compound; symmetry; system; theory; remark; result
amorphous InGaZnO4 (cooled at 270 K/ps); -; "O atom (neighbours Ga at 1.82 Å (which has 4 O), Ga at 1.86 Å (4 O), Zn at 1.98 Å (5 O); 3.28 Å from the defect) at an O vacancy (charge 0; the missing O was bonded to 2 In and 2 Zn; nearest metals In at 1.4 Å, Zn at 2.0 Å, Zn at 2.0 Å, Zn at 3.3 Å and Ga at 3.3 Å)"; HSE06 on r2SCAN geometries; "such values missed their lab check; a learned potential made the glass; the structure isn't a minimum in HSE06; includes a lasting rearrangement of the glass"; "quadrupole coupling C_Q of ¹⁷O 4.76 MHz; field-gradient asymmetry η 0.66"
vitreous TiO₂; -; reaction Ti-O + NH3 → Ti-NH2 + H-O of one molecule with one Ti-O bond, post-reaction configuration for one typical 1.92 Å bond, original first shell of the attacked Ti: 6 O, of the leaving O: 3 Ti at 97° and 155° to the bond; r2SCAN+rVV10; "a learned potential made the glass; other bonds change too; the attacked bond doesn't fully break"; "distance from the attacked Ti to the leaving O 1.93 Å; distance from the attacked Ti to the molecule's N 2.13 Å; distance from the molecule's N to the transferred H 3.28 Å; distance from the leaving O to the transferred H 0.98 Å"
a-Si₃N₄ with 4.3 NH₂/nm² and 4.3 NH/nm²; -; "tricarbonyl(trimethylenemethane)ruthenium adsorbed on a full inhibitor layer of benzotriazole (bound by benzotriazole + NH2* → C6H4N3* + NH3; 3.4 per nm²), less one molecule per cell,, 1.16 nm² of surface per supercell"; optB88-vdW//r2SCAN+rVV10; "not checked against measurements; one patch of a glass that a learned potential made; the slab has a lower form"; molecular adsorption energy (negative if bound) -0.94 eV
an isolated pair of neutral Mg and Lu atoms; -; lowest electronic state found; scalar-relativistic r2SCAN; -; "highest occupied orbital energy (1.2 Å apart) -3.18 eV; highest occupied orbital energy (1.3 Å apart) -2.85 eV; highest occupied orbital energy (1.4 Å apart) -3.42 eV; highest occupied orbital energy (1.5 Å apart) -3.48 eV; highest occupied orbital energy (1.6 Å apart) -3.53 eV; highest occupied orbital energy (1.8 Å apart) -3.60 eV"
clean AlN(101̄0) surface; -; reaction Mg (adatom) + Al (top layer) → Mg (top layer) + Al (adatom) (incorporation of an adatom), slab model with a 1.23 nm² lateral cell; HSE06-D3(BJ)//r2SCAN+rVV10; not checked against measurements; incorporation energy (negative if favourable) 0.15 eV
Mg and Si co-doped wurtzite AlN (8.33% and 8.33% of cation sites, respectively); -; (0001) film, +1% biaxial strain, one Al₄₀Mg₄Si₄N₄₈ SQS; LDA; not checked against measurements; "static permittivity perpendicular to c (at fixed strain) 8.44; static permittivity along c (at fixed strain) 9.95"
threefold-coordinated Si atom bonded to two N and one O, close to the Si₂N₂O/Si(001) interface; -; 3.4 Å into the amorphous Si2N2O from interface 2, total charge 0, reaction: Si• + NH3 → Si-NH2 + H; r2SCAN + transition-state theory with a kT/h prefactor; "one path at one site in one model; the bonds that change differ from those named; the released atom ends up bonded, not free; not checked against measurements"; "log10 of the zero-point-corrected reverse rate per second (at 125 °C) -2.0; log10 of the zero-point-corrected reverse rate per second (at 400 °C) 4.3"
gas-phase reaction TaH5 + NH3 → TaH4(NH2) + H2; -; -; CCSD(T)//ωB97M-V; "not checked against measurements; the reactants first form a complex; the barrier from the reactants' complex may be much higher"; activation enthalpy at 298 K (one step, from separated reactants) -36.6 kJ/mol
AlN (wurtzite), Sc content 16.7% of all cation sites, adjacent basal planes filled in turn by Sc; -; free of stress, Al₄₀Sc₈N₄₈ per cell, coherent 180° polarization switching through the hexagonal layered form; r2SCAN+rVV10; "this method missed its lab check; real films switch at far lower fields"; "intrinsic coercive field from the path's steepest slope (forward) 24.1 MV/cm; intrinsic coercive field from the path's steepest slope (backward) 24.2 MV/cm"
aqueous reaction of H₃PO₄ with SiH(OH)₂–NHSiH₃ (a molecular model of silicon nitride) to cleave the Si–N linkage; -; 3 extra explicit H2O, [etchant] = 1 M, associative pathway; ωB97M-V/SMD//B3LYP-D4; "this method missed its lab check; the change with temperature is unreliable; ωB97M-V's Si-N barriers are far below those from measured etch rates"; "Gibbs energy barrier at 80 °C (largest rise from the reactants or any minimum reached first) 55.0 kJ/mol; log10 of the Eyring rate per bond in s⁻¹ (80 °C, 1 mol/L of etchant) 4.7; Gibbs energy barrier at 160 °C (largest rise from the reactants or any minimum reached first) 72.9 kJ/mol; log10 of the Eyring rate per bond in s⁻¹ (160 °C, 1 mol/L of etchant) 4.2"
alpha-Al2O3; R-3c; Ca on Al's site, net spin 3 μB at charge +2 and 2 μB at charge +1; r2SCAN; "the spin is unsure; one charge would lose its carrier to a band; such energies were too low in their lab check"; "vertical emission energy if radiative (electron capture at charge +2) 6.84 eV; vertical photoionization energy (hole release from charge +2) 0.31 eV"
Nb substituting for Ti at the 180° domain wall on (110) in tetragonal PbTiO₃; -; epitaxially strained to SrTiO₃ (a and b fixed), charge state q = +1, defect at fractional coordinates (0.5, 0.5, 0.5) of the non-polar parent cell, one defect per 91 Å² of wall; LDA on r2SCAN+rVV10 geometries; "not checked against measurements; uncorrected for its images' field, which can attract the wall"; "binding energy to the wall (positive if they attract) 0.065 eV; size of its energy difference between the two domains 0.000 eV"
gaseous NiF(OH); -; name: fluoro(hydroxo)nickel; binary-encounter-Bethe (BEB) theory on Hartree-Fock orbitals with an ωB97M-V threshold; "not checked against measurements; Hartree-Fock's electronic state may differ from DFT's"; "peak total electron-impact ionization cross section 5.61 Å²; electron energy at the peak of the ionization cross section 115 eV"
amorphous-phase In₂O₃; -; "O atom (bonded to 3 In; 3.30 Å from the defect) at an O vacancy (charge +2; the missing O was bonded to 4 In; nearest metals In at 2.2 Å, In at 2.5 Å, In at 2.9 Å, In at 3.0 Å and In at 3.6 Å)"; r2SCAN; "such values missed their lab check; a learned potential made the glass"; "quadrupole coupling C_Q of ¹⁷O 5.94 MHz; field-gradient asymmetry η 0.27"
a free-standing (112) film of 8 cation layers cut from tetragonal (P42/nmc) Hf0.5Zr0.5O2; -; indexed on a 3.6 × 3.6 × 5.2 Å cell, Hf and Zr in alternate planes, with 1 × (O replaced by NH) on each face per 37 Å² cell; one-shot HSE06 on r2SCAN+rVV10 orbitals and geometries; "not checked against measurements; it may have no barrier to the lower form; sensitive to the arrangement of H; only metastable; the k-mesh can miss a band edge"; "ionisation energy (face with the higher vacuum level) 6.14 eV; ionisation energy (face with the lower vacuum level) 5.44 eV; electron affinity (face with the higher vacuum level) 2.10 eV; electron affinity (face with the lower vacuum level) 1.40 eV; theoretical band gap (counting any surface states) 4.04 eV"
isolated neutral Mg–La atom pair; -; sign convention: + for a positive La end, state: lowest found; scalar-relativistic r2SCAN; -; "dipole moment (1.2 Å apart) 3.97 D; dipole moment (1.3 Å apart) 4.12 D; dipole moment (1.4 Å apart) 4.19 D; dipole moment (1.5 Å apart) 4.35 D; dipole moment (1.6 Å apart) 4.52 D; dipole moment (1.8 Å apart) 4.45 D"
α-cristobalite SiO₂(101) with 4.9 Q3 silanols (single Si-OH) per nm²; -; reaction O-H* + Sn(NMe2)4 → O-Sn(NMe2)3* + HNMe2 (first ligand exchange), slab model with a 1.63 nm² lateral cell; HSE06-D3(BJ)//r2SCAN+rVV10; "r2SCAN+rVV10 missed its lab check on barriers; no saddle was found; the barrier from the intact adsorbed state is unknown"; overall barrier (largest rise from any state to a later one, desorption included) 0.50 eV
TiN(111), with a full layer of NH in the places of the next N; -; "reaction N-TiCl3* + NH3 → N-TiCl2(NH2)* + HCl (co-reactant's ligand exchange; following N-H* + TiCl4 → N-TiCl3* + HCl; the grafted Ti is bonded to one N and two NH of the surface), slab model with a 0.93 nm² lateral cell"; rev-vdW-DF2//r2SCAN+rVV10; "r2SCAN+rVV10 missed its lab check on barriers; a lower path may exist"; "activation barrier (from the adsorbed state) 1.54 eV; transition-state energy (relative to the separated reactants) 0.91 eV; reverse barrier (from the adsorbed products) 0.08 eV; overall barrier (largest rise from any state to a later one, desorption included) 1.68 eV"
gaseous ZrO(OH)⁻; -; singlet, anion of: hydroxooxozirconium; r2SCAN-D4//ωB97X-D3(BJ); -; electronic energy of the triplet relative to the singlet 0.20 eV
GaAl₇N₈; No. 8; Bi atom occupying a Ga lattice site (Bi(Ga)), atomically ordered alloy, each species in equilibrium with its pure elemental phase; HSE06; not checked against measurements; formation energy with Fermi level at valence band top (charge -2) 15.68 eV
the gas-phase reaction CdCl → Cd + Cl; -; -; PBE0-D3(BJ); -; "Cd-Cl distance to the leaving ligand in the reactant 2.355 Å; total Wiberg-Mayer bond order to the leaving ligand 0.49; relaxed force constant of the bond that breaks 157 N/m; Bader charge on the leaving ligand in the reactant -0.58 e; electronic dissociation energy to unrelaxed fragments 201 kJ/mol"
Al₀.₆₇Sc₀.₃₃N (wurtzite), Gd content 4.17% of cation sites; -; zero external stress, random alloy modelled by one Al₃₀Sc₁₆Gd₂N₄₈ SQS; PBEsol; -; longitudinal sound speed along c at open circuit 7.96 km/s
gas-phase reaction AlMe2(OEt) → AlHMe2 + MeCHO; -; -; r2SCAN-D4//PBE0-D3(BJ); not checked against measurements; reaction enthalpy at 298 K 205.6 kJ/mol
2-atom Co cluster on Ru(0001), with a full layer of H in fcc hollows; -; putative global minimum, including any reaction with the surface; r2SCAN+rVV10; "this method missed its lab check; it reacts with the surface, and a lower structure may well be missing; the reference is hcp Co, though this method puts fcc lower"; energy per atom relative to the bulk metal 1.08 eV